First-principles data

HSE06 predicts that interstitial H near the interface of SiO2 on Si0.75Ge0.25(110) strained to Si (5.2 Å into the amorphous SiO2 from interface 2, bonded to 1 O at charge +1, bonded to 1 Si at charge -1) (remark: one site in one model; one charge is only metastable; its depth differs with its charge; this method missed its lab check; includes rebonding) has an offset ΔQ of the potential energy minima in the configuration coordinate diagram, +1/-1 of 5.6 amu^½ Å.
transition-state theory on optB88-vdW//r²SCAN+rVV10 gives the reaction O-[C3H9Si]* + MoCp2H2 → O-MoH(C5H5)2* + [C3H9Si]H (MoCp2H2 = bis(cyclopentadienyl)dihydridomolybdenum) at a full inhibitor layer of (dimethylamino)trimethylsilane (bound by SiMe3(NMe2) + H* → SiC3H9* + C2H7N; 2.7 per nm²) on amorphous Al2O3 surface with an OH density of 7.2 nm⁻² (1.11 nm² cell, gas at 10 Pa) (remark: not checked against measurements; from a constrained structure, not a true saddle; one patch of a glass that a learned potential made; the slab has a lower form; with estimated vibrations) a log10 of the net turnover frequency in s⁻¹ at 150 °C, neglecting competing reactions of -31.9, a log10 of the net turnover frequency in s⁻¹ at 250 °C, neglecting competing reactions of -26.0 and a log10 of the net turnover frequency in s⁻¹ at 350 °C, neglecting competing reactions of -21.9.
r²SCAN+rVV10 + transition-state theory with a kT/h prefactor gives a Si dangling bond bonded to two Si atoms and one Ge atom near the interface of a HfO2/SiO2 gate stack on strained Si0.75Ge0.25(001), Si0.75Ge0.25 at the in-plane lattice constant of Si (0.4 Å into the Si0.75Ge0.25 from interface 1, the upper (001) face of Si0.75Ge0.25 against SiO2, total charge 0, reaction: Si• + H2 → Si-H + H) (remark: one path at one site in one model; the released atom ends up bonded, not free; a higher saddle may be missing; the same calculation in HSE06 missed its lab check) a common logarithm of the forward rate coefficient in s⁻¹, with zero-point correction, at 125 °C of -2.5 and a common logarithm of the forward rate coefficient in s⁻¹, with zero-point correction, at 400 °C of 4.0.
HISS predicts that V_N near the interface of SiO2 and Si3N4, with SiO2 on top (3.1 Å into the amorphous Si3N4 from interface 1, at a site bonded to 3 Si) (remark: one site in one model; a nearby site is lower; a lower state of another sort isn't counted; not converged with the cell's size; the same calculation in HSE06 missed its lab check) has an effective correlation energy U_eff at charge state -2 of -1.17 eV and an effective correlation energy U_eff at charge state -3 of 1.29 eV.
optB88-vdW//rev-vdW-DF2 predicts that the reaction TiCpN* → TiN* + (Cp)* on N/Ti-terminated TiN(100) (remark: the same calculation in rev-vdW-DF2 missed its lab check) has an energy barrier for the surface reaction from the adsorbed initial state of 1.55 eV.
scalar-relativistic PBE0 gives a neutral Al atom interacting with a second neutral Al atom in vacuum (lowest electronic state found, head-on collision, by centre-of-mass energy) (remark: not checked against measurements) a minimum approach distance at an energy of 1 eV of 1.865 Å, a minimum approach distance at an energy of 3 eV of 1.727 Å, a minimum approach distance at an energy of 10 eV of 1.466 Å, a minimum approach distance at an energy of 30 eV of 1.133 Å, a minimum approach distance at an energy of 100 eV of 0.812 Å and a minimum approach distance at an energy of 300 eV of 0.594 Å.
ωB97M-V//r²SCAN+rVV10 predicts that 2,2,6,6-tetramethyl-3,5-heptanedione (enol) adsorbed on Si(100)-(2×1), with one H on each dimer atom (coverage 0.42 per nm², reacted: C11H21O2 (with H from the surface, on Si)) (remark: not checked against measurements; other products may be lower) has a ΔE_ads, reactive, from the gas phase (exothermic < 0) of -1.61 eV.
transition-state theory on ωB97M(2)//PBE0-D3(BJ) predicts that the gas-phase reaction Si3H8 + NH3 → SiH2(SiH3)(NH2) + SiH4 (remark: not checked against measurements; the barrier from the reactants' complex may be much higher) has a log10 k_eff (s⁻¹) per molecule at 100 Pa co-reactant pressure and 200 °C of -14.8, a log10 k_eff (s⁻¹) per molecule at 100 Pa co-reactant pressure and 300 °C of -11.7 and a log10 k_eff (s⁻¹) per molecule at 100 Pa co-reactant pressure and 400 °C of -9.5.
r2SCAN predicts that amorphous SiOₓ (x = 1.75) containing one interstitial Na atom (charge +1, mean over cells' lowest sites) (remark: the glass is a bond-switching model) has a total spin magnetic moment of 0 μB.
RPBE//rev-vdW-DF2 gives the reaction Mo(CH2CHCH2)Cp(CO)2* → Mo(CH2CHCH2)(CO)2* + (Cp)* on Mo(321) (remark: the barrier may be far too high, as the path may not begin at the reactant's lowest pose) an energy barrier for the surface reaction from the adsorbed initial state of 0.40 eV and a saddle-point energy with respect to the gaseous reactant of -1.95 eV.
rev-vdW-DF2 gives CCC* dissociation into C2* and C* on the Si-terminated IrSi(011) surface (lattice parameters b < a < c) a C–C distance at the transition state (breaking bond) of 2.20 Å, a ν_imag of the transition state (magnitude, slab frozen) of 404 cm⁻¹, a q_ads(TS), net Bader charge of -1.29 e and a ΔZPE‡ (forward) of -0.06 eV.
rev-vdW-DF2 gives PdF3 (R-3c, no. 167) (remark: not checked against measurements; counts from a falsely ferromagnetic state of an element; open d shells are described poorly without a U) a Gibbs free energy of formation at 200 °C from solid Pd and F2 gas at 1 bar (harmonic approximation) of -1.015 eV atom⁻¹, a Gibbs free energy of formation at 300 °C from solid Pd and F2 gas at 1 bar (harmonic approximation) of -0.957 eV atom⁻¹ and a Gibbs free energy of formation at 400 °C from solid Pd and F2 gas at 1 bar (harmonic approximation) of -0.900 eV atom⁻¹.
r²SCAN+rVV10 gives the reaction Si-H + H2 → Si-H + H2 of one molecule with one Si-H bond in hydrogenated amorphous silicon carbide (SiC:H) with 42% H (modelled as Si40C44H60) (at one 1.5 Å bond picked as typical, with the attacked Si bonded to 1 H and 3 C, and the leaving H to 1 Si) (remark: this method missed its lab check on reaction energies; the glass is a bond-switching model; an exchange, so it measures only a rearrangement of the glass) a reaction energy (relative to the gas-phase molecule and pristine glass, by-product in the gas phase, negative if exothermic) of 0.00 eV.
one-shot HSE06 on r²SCAN+rVV10 orbitals and geometries gives a free-standing (100) film of 3 cation layers cut from rutile (P42/mnm) TiO2 (bare) (remark: this method missed its lab check; the k-mesh can miss a band edge) an ionisation potential from the bulk valence band maximum averaged over the two faces of 8.48 eV.
PBEsol on r²SCAN+rVV10 geometries gives rutile TiO2 with 3 Ga for Ti and 1 interstitial Ga in 12 formula units (lowest arrangement found, stress-free, space group P1, the ideal rutile cell's axes a ≤ b) (remark: this method missed its lab check; the rutile cell can't hold a distortion that may lower it) an aa component of the electronic dielectric tensor of 5.97, a relative permittivity at optical frequencies for E ∥ b of 5.97 and an optical permittivity ε_∞ along c of 6.96.
r2SCAN gives a P-on-O substitution in baddeleyite-type HfO2 (on the O site with 3 Hf neighbours at a mean 2.08 Å, net spin 0 μB at charge +5 and 1 μB at charge +4, in a metastable form at charge +4) (remark: it has rearranged away from the named sites; one charge is never the lowest (negative U); the host also self-traps holes; such energies were too low in their lab check) a vertical excitation energy from the VBM to the defect level, initial charge state +5 of 3.47 eV.